Simulation summary

## Ag1 Ni1 Ti1 [No. 107]
DFT-r2SCAN results
perceptual lightness L*: 77
a* (CIELAB colour): -4
b*: -3
CIE 1976 a,b chroma: 5

## Pt3In2Ga2 [C2/m]
DFT-r2SCAN results
perceptual lightness L*: 80
a* (CIELAB colour): 1
b*: 9
CIE 1976 a,b chroma: 9

## Co2 Fe1 Si1 [No. 123]
DFT-r2SCAN results
perceptual lightness L*: 78
a* (CIELAB colour): -5
b*: 0.00
CIE 1976 a,b chroma: 5

## C1 Co2 Sc2 Si2 [No. 12]
DFT-r2SCAN results
perceptual lightness L*: 73
a* (CIELAB colour): 1
b*: -1
CIE 1976 a,b chroma: 1